DFT results

1. the aqueous conversion of [Ni(C5H7O2)(OH)(H2O)3] (octahedral, triplet, ligand bound by 2 carbonyl O) to [Ni(C5H7O2)(OH)(H2O)2] (square pyramidal, triplet, ligand bound by 2 carbonyl O), balanced by liquid water; ligand, in any protonation state: acetylacetonate: r2SCAN-D4/SMD//B3LYP-D4 with no outer waters (remark: not checked against measurements) standard Gibbs free energy change at 25 °C 8.9 kJ mol⁻¹
2. amorphous SiO2 with 4.1 OH per nm², (cyclopentadienyl)tris(dimethylamido)hafnium adsorbed on a full inhibitor layer of butyltrihydroxysilane (bound by Si(nBu)(OH)3 + H* → SiC4H11O2* + H2O; 2.8 per nm²), 1.45 nm² cell: transition-state theory on r2SCAN+rVV10 (remark: not checked against measurements; one patch of a glass that a learned potential made; the slab has a lower form; with estimated vibrations) Arrhenius E_des for intact molecular desorption at 250 °C 0.88 eV, log10(ν_des / s⁻¹) for desorption of the intact molecule at 250 °C 19.1, base-10 logarithm of the rate constant for desorption of the intact molecule in s⁻¹ at 150 °C 8.6, base-10 logarithm of the rate constant for desorption of the intact molecule in s⁻¹ at 250 °C 10.6, base-10 logarithm of the rate constant for desorption of the intact molecule in s⁻¹ at 350 °C 11.9
3. 4H-SiC (P63mc), B on C's site next to a vacancy of C, 4H polytype, charge 0, spin 1/2, on the quasi-cubic site of C and the quasi-cubic site of C, about C1 symmetry: r2SCAN on HSE06 geometries net unpaired spin on all boron atoms combined 0.00 electrons, net unpaired spin on all carbon atoms combined 0.29 electrons, net unpaired spin on all silicon atoms combined 0.70 electrons
4. reaction NH3* → NH2* + H* on Ru(0001) precovered with 1.3 dmpd per nm², 1.59 nm² cell, dmpd: 2,4-dimethylpentadienyl: rev-vdW-DF2 (remark: this method missed its lab check on clean surfaces' barriers) activation energy from the adsorbed reactant 1.09 eV, activation barrier for the back reaction starting from separately adsorbed products 1.41 eV
5. InGaZnO4 (amorphous, quench rate = 3 K/ps), O atom (bonded to 1 In, 1 Ga and 2 Zn; 2.82 Å from the defect) (the lower in coupling of 2 such) at an O vacancy holding one H (charge -1; as H on metal; the missing O was bonded to 1 In, 1 Ga and 2 Zn; nearest metals Ga at 1.2 Å, Ga at 1.7 Å, Ga at 2.8 Å, Zn at 3.0 Å and In at 3.3 Å): HSE06 on r2SCAN geometries (remark: such values missed their lab check; a learned potential made the glass; it may ionize in a larger cell; metals trap two of the electrons, and in HSE06 such forms are almost never as stable as charge +1; the sign means little, as η is near 1) ¹⁷O QCC (C_Q) -1.48 MHz
6. antiparallel bilayer of MoS2 in AbA CbC stacking, stacking order: bottom → top, anions: uppercase: RPA@PBEsol on r2SCAN+rVV10 geometries (remark: not checked against measurements; sensitive to the layer spacing, which this method didn't relax) energy difference ΔE with respect to the AbA BaB stacking order 14.55 meV per unit cell
7. sulfur-substituted Zn0.67Mg0.33O in the wurtzite structure at an anion-site concentration of 2.08%, σ = 0, single SQS configuration, Zn32Mg16O47S: r2SCAN+rVV10 mean Z*⊥(S), perpendicular to c -1.43 e, average cc component of the Born effective charge tensor of S -1.57 e
8. adsorbed tungsten cluster of 6 atoms on the clean Ta-terminated θ-TaN(0001) surface, most stable configuration found, no reaction with the surface: GGA-PBEsol (remark: the same calculation in r2SCAN+rVV10 missed its lab check; a larger cell may hold a lower, longer shape) energy gain per atom on clustering of isolated adatoms (positive if clustering is favorable) 0.82 eV, E_(N−1) + E1 − EN (adsorbed clusters and isolated adatom) 1.03 eV, energy per atom relative to the bulk metal 1.15 eV, energy released per atom on forming the adsorbed cluster from free gas-phase atoms (positive if exothermic) 7.99 eV, splitting energy into 4-atom + 2-atom adsorbed clusters 0.67 eV, splitting energy into 3-atom + 3-atom adsorbed clusters 1.38 eV
9. gas-phase ligand exchange Ir(acac)(CO)2 + AlCl3 → IrCl(CO)2 + Al(acac)Cl2, acac: acetylacetonate: r2SCAN-D4//ωB97X-D3(BJ) (remark: not checked against measurements) enthalpy of the singlet transition state for step 1 of 2 relative to the separated reactants at 298 K -80.0 kJ mol⁻¹
10. Au_3 on bare Ge(100)-p(2×2) featuring buckled surface dimers, no passivation, prior to any reaction with the substrate: r2SCAN+rVV10 (remark: this method missed its lab check; may include a change of the surface itself; an atom lies within the surface; rests on an intact structure that is metastable against reacting with the surface) energy of the heaped or upright form less the flat-lying form 0.71 eV
11. nickel disilicide (Fm-3m, #225), random vacancies on the Si sublattice, 18% of Si sites, equivalent to 12.1 per 100 total lattice sites, no thermal vibrations, isotropic average: r2SCAN + Kubo-Greenwood on PBEsol geometries (remark: not checked against measurements; not fully relaxed) residual electrical resistivity 131 micro-ohm cm, specific residual resistivity of the defects ρ0/c 11 μΩ cm per % of sites
12. CH2CO adsorbed on Rh(111): rev-vdW-DF2 shortest adsorbate-to-substrate C–Rh bond distance 2.04 Å, shortest adsorbate-to-substrate O–Rh bond distance 2.08 Å, length of the C–H bond in the adsorbed state 1.10 Å, d_C–C of the adsorbed species 1.44 Å, length of the C–O bond in the adsorbed state 1.29 Å